Calculated properties

[PBEsol] Ti4O5 (I4/m): volume per atom = 9.8 Å³/atom
[mBEEF] Al4Ge (I4/m): volume per atom = 16.4 Å³/atom